DFT results

When COS adsorbed on Si(100)-(2×1), with one H on each dimer atom (coverage 0.85 per nm², intact) is calculated with r²SCAN+rVV10 (remark: not checked against measurements; at best metastable, as a reacted form is lower in r2SCAN+rVV10), the E$_{ad}$ (negative values indicate attraction to the surface) is -0.19 eV. We ran r²SCAN+rVV10//rev-vdW-DF2 on Al(CH3CH(CH2)CH3)2Br adsorbed on Al-terminated Al3Ti(110) (remark: the same calculation in rev-vdW-DF2 missed its lab check; some starts fell apart, so it may be short-lived) and found that its adsorption energy, with more negative values meaning stronger binding is -1.53 eV and its formation energy (reference phases: Al(s), HBr(g), CH$_{4}$(g), H$_{2}$(g)) is 3.07 eV. When pyridine adsorbed on aminated monoclinic HfO2(001), with 3.8 bridging NH2 and 3.8 bridging OH per nm² (coverage 0.95 × 10¹⁴ cm⁻², molecular state) is calculated with RPA@PBEsol//r²SCAN+rVV10 (remark: not checked against measurements; the surface is metastable, as it has a lower form), the E$_{ad}$ (negative values indicate attraction to the surface) is -0.75 eV. When aniline adsorbed on amorphous SiO2 with 4.1 OH per nm² (coverage 0.69 per nm², intact) is calculated with CCSD(T)-corrected RPA+rSE//r²SCAN+rVV10 (remark: this method missed its lab check; one small patch, and a learned potential made the glass; the surface is metastable, as it has a lower form), the E$_{ad}$ (negative values indicate attraction to the surface) is -0.99 eV. When InMe3 adsorbed on 4H-SiC(0001), with one H on each top Si atom (coverage 1.02 × 10¹⁴ cm⁻², molecular state) is calculated with r²SCAN+rVV10 (remark: not checked against measurements), the E$_{ad}$ (negative values indicate attraction to the surface) is -0.41 eV. We ran rev-vdW-DF2//r²SCAN+rVV10 on aniline adsorbed on bare Ge(100), with buckled dimers (p(2×2)) (coverage 0.78 × 10¹⁴ cm⁻², molecular state) (remark: the same calculation in r2SCAN+rVV10 missed its lab check) and found that its E$_{ad}$ (negative values indicate attraction to the surface) is -1.09 eV. When OH adsorbed on bare C54-TiSi2(001) (coverage 0.64 per nm², intact) is calculated with r²SCAN+rVV10 (remark: not checked against measurements; the thin slab distorts; the surface is metastable, as it has a lower form), the E$_{ad}$ (negative values indicate attraction to the surface) is -4.37 eV. We ran ωB97M-V//r²SCAN+rVV10 on W(NtBu)2(NMe2)2 adsorbed on hydroxylated hexagonal La2O3(0001), with 10.0 OH per nm² (coverage 0.83 × 10¹⁴ cm⁻², molecular state) (remark: not checked against measurements; one of several forms of this termination; the surface is metastable, as it has a lower form; a bond of the surface opens) and found that its E$_{ad}$ (negative values indicate attraction to the surface) is -1.44 eV. We ran r²SCAN+rVV10//rev-vdW-DF2 on an atom of chlorine bound to the aluminum-terminated (100) face of RuAl already covered with 5.6 CH$_{3}$ units per square nanometer (cell cross-section 1.07 nm^2) (remark: the same calculation in rev-vdW-DF2 missed its lab check on clean surfaces) and found that its adsorption energy, with more negative values meaning stronger binding is -3.79 eV and its shift in adsorption energy vs. the clean surface (positive if weaker) is 0.41 eV. When AlMe3 adsorbed on Si0.5Ge0.5(100), with OH on each dimer's Si and H on its Ge, on alternate sides of the row (coverage 0.82 per nm², intact) is calculated with r²SCAN+rVV10 (remark: not checked against measurements; one random arrangement of the alloy; counts from the monomer, though the vapour can be largely dimers; at best metastable, as a reacted form is lower in r2SCAN+rVV10), the E$_{ad}$ (negative values indicate attraction to the surface) is -1.42 eV. We ran r²SCAN+rVV10 on O2 adsorbed on bare Ni(111) (coverage 1.20 per nm², intact) (remark: this method missed its lab check; at best metastable, as a reacted form is lower in r2SCAN+rVV10) and found that its E$_{ad}$ (negative values indicate attraction to the surface) is -1.77 eV. We ran RPA@PBEsol//r²SCAN+rVV10 on pyridine molecule adsorbed on bare W(110) (coverage 0.88 × 10¹⁴ cm⁻², molecular state) (remark: not checked against measurements; the RPA's k-mesh may be too coarse) and found that its E$_{ad}$ (negative values indicate attraction to the surface) is -2.70 eV. We ran HSE06-D3//r²SCAN+rVV10 on MeSO3H adsorbed on amorphous Al2O3 with 7.2 OH per nm² (coverage 0.90 × 10¹⁴ cm⁻², molecular state) (remark: not checked against measurements; one small patch, and a learned potential made the glass; the surface is metastable, as it has a lower form; at best metastable, as a reacted form is lower in r2SCAN+rVV10) and found that its E$_{ad}$ (negative values indicate attraction to the surface) is -1.45 eV. We ran r²SCAN+rVV10 on SiH(NMe2)3 adsorbed on bare bixbyite Y2O3(111) (coverage 0.52 × 10¹⁴ cm⁻², molecular state) (remark: not checked against measurements; at best metastable, as a reacted form is lower in r2SCAN+rVV10) and found that its E$_{ad}$ (negative values indicate attraction to the surface) is -1.67 eV. When SiBr3N(CH3)2 adsorbed on Si-terminated hexagonal MoSi2(10-11) is calculated with r²SCAN+rVV10//rev-vdW-DF2 (remark: the same calculation in rev-vdW-DF2 missed its lab check), the adsorption energy, with more negative values meaning stronger binding is -0.75 eV and the formation energy with gas-phase CH$_{4}$, NH$_{3}$, SiH$_{4}$, HBr and H$_{2}$ molecules as reference is -1.60 eV. We ran rev-vdW-DF2 on SiCl(CH$_{3}$)$_{3}$ adsorbed on the Ir (111) facet (remark: this method missed its lab check) and found that its adsorption energy, with more negative values meaning stronger binding is -0.63 eV and its ΔE$_{form}$ (ref. CH$_{4}$(g), SiH$_{4}$(g), HCl(g), H$_{2}$(g)) is -0.97 eV.